Calculated properties

monoclinic Sn4S5Se3 (Cm), (001) biaxial strain, ε∥ = -3%, ε⊥ = 0 / PBEsol / avg. NN distance rNN: 2.586 angstrom / shortest bond length from Sn to its first coordination sphere: 2.552 angstrom / maximum first-shell Sn–neighbour separation r_max: 2.684 angstrom
trigonal Pb3Si3C4Ge2 (P3m1), [1-100] axis strained by -3%, remaining dimensions unchanged / rev-vdW-DF2 / avg. NN distance rNN: 2.141 angstrom / shortest bond length from Si to its first coordination sphere: 1.872 angstrom / maximum first-shell Si–neighbour separation r_max: 2.448 angstrom
tetragonal SnSi2Ge3 (I-4m2), shear strain of +2.4% between the [100] and [001] directions / PBE / avg. NN distance rNN: 2.476 angstrom / shortest bond length from Ge to its first coordination sphere: 2.443 angstrom / maximum first-shell Ge–neighbour separation r_max: 2.639 angstrom
cubic TiAu (Pm-3m), in the unit cell of TiFe / PBEsol / avg. NN distance rNN: 2.522 angstrom / mean bond length between the Au site and its 8 nearest neighbours: 2.522 angstrom
TiSi3O8 (P3m1), on the lattice of GeSi3O8 / PBE / avg. NN distance rNN: 1.613 angstrom / mean bond length between the Ti site and its 4 nearest neighbours: 1.763 angstrom
fcc Sn / PBEsol / avg. NN distance rNN: 3.351 angstrom / lattice constant a: 4.739 angstrom / mean bond length between the Sn site and its 12 nearest neighbours: 3.351 angstrom
trigonal MgCd2SSe2 (P-3m1), in the unit cell of MgPb2SSe2 / PBE / avg. NN distance rNN: 2.936 angstrom / mean bond length between the Cd site and its 6 nearest neighbours: 2.974 angstrom
rhombohedral PtPd3Si4 (R3), in the unit cell of PtNi3Si4 / r2SCAN / avg. NN distance rNN: 2.401 angstrom / mean bond length between the Pd site and its 13 nearest neighbours: 2.631 angstrom
tetragonal Li4SrSe2I2 (P4/mmm), shear strain of +1.5% between the [001] and [100] directions / PBEsol / avg. NN distance rNN: 2.678 angstrom / shortest bond length from Se to its first coordination sphere: 2.472 angstrom / maximum first-shell Se–neighbour separation r_max: 2.473 angstrom
MgCdZn2O4 (Pm), +4.5% shear strain between [100] and [010] / r2SCAN / avg. NN distance rNN: 1.993 angstrom / shortest bond length from Mg to its first coordination sphere: 1.976 angstrom / maximum first-shell Mg–neighbour separation r_max: 2.007 angstrom
monoclinic Si2COS (Cc), [010] axis strained by -2.4%, remaining dimensions unchanged / PBEsol / avg. NN distance rNN: 1.782 angstrom / shortest bond length from O to its first coordination sphere: 1.641 angstrom / maximum first-shell O–neighbour separation r_max: 1.663 angstrom
orthorhombic TiNbGeSi3 (C222), in the unit cell of TiZrGeSi3 / PBEsol / avg. NN distance rNN: 2.608 angstrom / mean bond length between the Nb site and its 10 nearest neighbours: 2.767 angstrom
hexagonal TaHfC2 (P-6m2), in the unit cell of TaNbC2 / PBE / avg. NN distance rNN: 2.143 angstrom / mean bond length between the Hf site and its 5 nearest neighbours: 2.171 angstrom
BaCaZr2O6 (P4/mmm), on the lattice of BaSrZr2O6 / PBEsol / avg. NN distance rNN: 2.238 angstrom / mean bond length between the Ca site and its 12 nearest neighbours: 2.902 angstrom
ZrPtS2Se2, freestanding sheet, uniaxial strain of +4.5% parallel to the shortest primitive vector, no Poisson relaxation / r2SCAN / avg. NN distance rNN: 2.477 angstrom / distance between the outermost atomic planes: 3.097 angstrom / shortest bond length from S to its first coordination sphere: 2.423 angstrom / maximum first-shell S–neighbour separation r_max: 2.610 angstrom
monoclinic Zr3WGe3Si5 (P2), shear strain of +2.25% between the [010] and [100] directions / PBE / avg. NN distance rNN: 2.647 angstrom / shortest bond length from Zr to its first coordination sphere: 2.681 angstrom / maximum first-shell Zr–neighbour separation r_max: 3.435 angstrom
tetragonal CaYGaO4 (I4mm), in the unit cell of CaYAlO4 / PBE / avg. NN distance rNN: 2.002 angstrom / mean bond length between the Ga site and its 6 nearest neighbours: 1.925 angstrom
hexagonal La2ScFeO6 (P-6m2), in the unit cell of La2ScAlO6 / PBE / avg. NN distance rNN: 2.074 angstrom / mean bond length between the Fe site and its 2 nearest neighbours: 1.842 angstrom
monoclinic Na3In2Cl5 (C2/m), in the unit cell of Na3Ag2Cl5 / PBE / avg. NN distance rNN: 2.708 angstrom / mean bond length between the In site and its 6 nearest neighbours: 3.026 angstrom
orthorhombic In3Ga2AlP6 (C222), in the unit cell of In3Ga2AlAs6 / PBEsol / avg. NN distance rNN: 2.510 angstrom / mean bond length between the P site and its 4 nearest neighbours: 2.545 angstrom
monoclinic ScNi6C2Te2 (Pm), (100) biaxial strain, ε∥ = +2.4%, ε⊥ = 0 / PBEsol / avg. NN distance rNN: 2.021 angstrom / shortest bond length from C to its first coordination sphere: 1.806 angstrom / maximum first-shell C–neighbour separation r_max: 2.016 angstrom
tetragonal Sm2CuO4 (I4/mmm), in the unit cell of La2CuO4 / PBEsol / avg. NN distance rNN: 2.188 angstrom / mean bond length between the Sm site and its 4 nearest neighbours: 2.343 angstrom
Ti2MoS4Se2, freestanding sheet / PBEsol / avg. NN distance rNN: 2.427 angstrom / distance between the outermost atomic planes: 3.281 angstrom / lattice constant a: 3.277 angstrom / lattice constant b: 17.08 angstrom / mean bond length between the Ti site and its 6 nearest neighbours: 2.450 angstrom
monoclinic CdMnSe2 (C2/m), (010) biaxial strain, ε∥ = +1%, ε⊥ = 0 / PBEsol / avg. NN distance rNN: 2.723 angstrom / shortest bond length from Se to its first coordination sphere: 2.684 angstrom / maximum first-shell Se–neighbour separation r_max: 2.856 angstrom
Ga2Te2Se, freestanding sheet / PBEsol / avg. NN distance rNN: 2.534 angstrom / distance between the outermost atomic planes: 4.914 angstrom / lattice constant a: 3.899 angstrom / lattice constant b: 10.22 angstrom / first-shell ⟨d⟩ at the Ga site: 2.778 angstrom
cubic perovskite LaAlO3, (111) biaxial strain, ε∥ = +2%, ε⊥ = 0 / PBE / avg. NN distance rNN: 2.092 angstrom / shortest bond length from La to its first coordination sphere: 2.719 angstrom / maximum first-shell La–neighbour separation r_max: 2.755 angstrom
monoclinic Mg3Zn5O8 (Pm), [001] axis strained by +2%, remaining dimensions unchanged / r2SCAN / avg. NN distance rNN: 1.981 angstrom / shortest bond length from O to its first coordination sphere: 1.967 angstrom / maximum first-shell O–neighbour separation r_max: 2.004 angstrom
rhombohedral Zn2GaIn3O8 (R-3m), (0001) biaxial strain, ε∥ = +2.4%, ε⊥ = 0 / r2SCAN / avg. NN distance rNN: 2.069 angstrom / shortest bond length from Zn to its first coordination sphere: 1.982 angstrom / maximum first-shell Zn–neighbour separation r_max: 2.102 angstrom
tetragonal Fe7Co4Ni3 (P4mm), shear strain of +0.75% between the [110] and [001] directions / PBEsol / avg. NN distance rNN: 2.414 angstrom / shortest bond length from Ni to its first coordination sphere: 2.399 angstrom / maximum first-shell Ni–neighbour separation r_max: 2.862 angstrom
Fe2PCl, sheet / PBEsol / avg. NN distance rNN: 2.312 angstrom / distance between the outermost atomic planes: 3.196 angstrom / lattice constant a: 3.427 angstrom / mean bond length between the P site and its 4 nearest neighbours: 2.280 angstrom
NiAs-type MoN, (0001) biaxial strain, ε∥ = +1%, ε⊥ = 0 / PBEsol / avg. NN distance rNN: 2.172 angstrom / shortest bond length from Mo to its first coordination sphere: 2.172 angstrom / maximum first-shell Mo–neighbour separation r_max: 2.172 angstrom
AlGa3N4 (Cm), +4.5% shear strain between [001] and [010] / LDA / avg. NN distance rNN: 1.903 angstrom / shortest bond length from Ga to its first coordination sphere: 1.916 angstrom / maximum first-shell Ga–neighbour separation r_max: 1.943 angstrom